{"compound": "amorphous AlF3", "system": "reaction Al(Me2amd)2* + F* + H(Me2amd)(g) → Al(Me2amd)3* + HF(g) (Me2amd = N,N'-dimethylacetamidinate) at a top Al atom (originally bonded to 5 F), 1.39 nm² cell", "method": "HSE06-D3(BJ)//r²SCAN+rVV10", "remark": "not checked against measurements; a state may be metastable; one site of one small amorphous model", "reaction energy for uptake of the ligand [eV]": 1.31}
{"compound": "fluorinated α-Al2O3 (0001) surface with an F coverage of 15.3 nm⁻²", "system": "reaction Al(CH3CN)* + CH3CN(g) → Al(CH3CN)2* at a top Al atom (originally bonded to 3 O and 3 F), 1.37 nm² supercell", "method": "ωB97M-V//r²SCAN+rVV10", "remark": "not checked against measurements; a state may be metastable", "reaction energy for uptake of the ligand [eV]": -1.24}
{"compound": "clean monoclinic HfO2(-111) surface", "system": "reaction Hf* + Hdmae(g) → Hf(dmae)* + H* (on O) (dmae = 2-dimethylaminoethoxide) at a top Hf atom (originally bonded to 6 O), 1.31 nm² supercell", "method": "r²SCAN+rVV10", "remark": "not checked against measurements", "reaction energy for uptake of the ligand [eV]": -2.80}
{"compound": "bare bixbyite In2O3(111) surface", "system": "reaction InCl3(PEt3)* + PEt3(g) → InCl3(PEt3)2* at a top In atom (originally bonded to 5 O), 1.78 nm² supercell", "method": "HSE06-D3(BJ)//r²SCAN+rVV10", "remark": "not checked against measurements; a state may be metastable", "reaction energy for uptake of the ligand [eV]": -1.02}